a single Os adatom on bare α-Al2O3(0001) by rev-vdW-DF2 (remark: the same calculation in r2SCAN+rVV10 missed its lab check on barriers) -> E_a for hopping along the fast-diffusion direction 0.431 eV